r2SCAN meta-GGA gives Zn4InGaO7 in P63/mmc (-3.6% biaxial strain in the (11-20) plane, other dimensions held) (remark: doubtful: two programs disagree under PBEsol) an energy relative to the unstrained cell of 37.32 meV/atom.
DFT-LDA gives Ge2SSe2Te in P3m1 (on the lattice of Zr2SSe2Te) a density of states within about 0.2 eV of the Fermi level of 0.419 states/eV per atom.
r2SCAN meta-GGA predicts that the Ba-Ca-Mg-Au compound BaCaMgAu2 in I-4m2, no. 119 has a resistivity times mean free path, ρλ (along c) of 20.10 10⁻¹⁶ Ω m².
HSE06 hybrid DFT predicts that NbMnAl2 in Imm2 has a lattice constant a of 4.279 Å, a lattice constant b of 4.283 Å, a lattice constant c of 6.053 Å, a density of 6.042 g/cm³, a mean distance to the nearest neighbour of 2.619 Å and a mean distance from Nb to its 8 nearest neighbours of 2.621 Å.
HSE06 hybrid DFT gives LiInSSe in I2_12_12_1, no. 24 a volume of 24.5 Å³ per atom.
N12-SX predicts that Zn3HgW2O8 in P1 has a calculated band gap of 2.10 eV.
DFT (PBEsol) predicts that Co2FeZn in P4/mmm has a lowest optical phonon at the zone centre (negative if imaginary) of 95.62 cm⁻¹.
DFT (PBEsol) gives the calcium gallium silicide CaGa2Si2 in P6_3/mmc, no. 194 (lattice fixed to that of CaAl2Si2) a calculated band gap of 0.00 eV.
DFT (PBEsol) predicts that LaSeO in I4/mmm, no. 139 has a bulk modulus of 74 GPa.
HSE06+D3(BJ) predicts that CsTaOI3Br in P1, no. 1 has a calculated smallest direct gap of 2.076 eV, a hole mass (harmonic mean over directions) of 0.798 m_e, a shear modulus (Hill average) of 14.13 GPa, a Young's modulus (Hill average) of 34.13 GPa and a Poisson's ratio (Hill average) of 0.208.
HSE06 hybrid DFT gives the Cu-Au-In compound CuAu2In4 in R-3m, no. 166 a density of states within about 0.2 eV of the Fermi level of 0.351 states/eV per atom.
HSE06 hybrid DFT predicts that ScGa2AlN4 in P2/m (on the lattice of ScIn2AlN4) has a calculated band gap of 1.88 eV.
SCAN+rVV10 predicts that the V-Pt-Al compound VPt2Al in Fm-3m, no. 225 has a volume of 14.4 Å³ per atom.
MS2 gives the lead silver selenide PbAg2Se2 in I4/mmm, no. 139 (remark: doubtful: the gap is so narrow that the bands may be inverted) a hole mass (harmonic mean over directions) of 0.235 m_e.
r²SCAN+rVV10 gives the strontium calcium cadmium oxide SrCa2Cd3O6 in C2/m, no. 12 an energy of mixing from SrCa5O6 and SrCd5O6 in the C2/m structure of -7.847 meV/atom.
HISS predicts that rutile-type OsO2 ([110], [001] shear strain component = +1.8%) has a calculated band gap of 0.00 eV.
WC gives the hafnium palladium telluride Hf2PdTe6 in R-3, no. 148 (remark: doubtful: it includes the strain energy of another functional's geometry) an energy of mixing from PdTe2 and HfTe2 in the P-3m1 structure of 82.05 meV/atom.
DFT (PBEsol) predicts that NaGeAs in P6_3mc, no. 186 has a bulk modulus of 37 GPa.
HSE06 hybrid DFT gives the strontium zinc cadmium fluoride SrZnCdF6 in P312, no. 149 (+1% isotropic strain within the (0001) plane) a calculated band gap of 6.46 eV.
DFT (PBEsol) gives the zinc mercury sulfide Zn4HgS5 in R3m, no. 160 a mean electron mass of 0.13 electron masses.
PET-MAD-S 1.6 (machine-learned potential) gives the cadmium mercury zinc telluride CdHg3Zn2Te6 in P3m1, no. 156 a volume of 33.1 Å³ per atom.
DFT (PBEsol) predicts that Hf4AuGeN2 in P-6m2 has an elastic constant C33 of 323.2 GPa, an elastic constant C44 of 102.8 GPa, a Poisson's ratio (Hill average) of 0.293, a longitudinal speed of sound in a polycrystal of 4.728 km/s, a transverse speed of sound in a polycrystal of 2.559 km/s and an elastic Debye temperature of 343.2 K.
CHGNet 0.3.0 (machine-learned potential) gives Sr2Mn2OTe2F2 in I4/mmm, no. 139 (uniaxial strain ε = -1.5% along [110]) a volume of 21.7 Å³ per atom.
rVV10 gives the vanadium zirconium platinum sulfide VZrPtS6 in P3m1, no. 156 (lattice fixed to that of HfZrPtS6) a density of states within about 0.2 eV of the Fermi level of 0.408 states/eV per atom, a spin polarisation near the Fermi level of 79.87 % and a largest spin moment on one atom of 1.273 μB.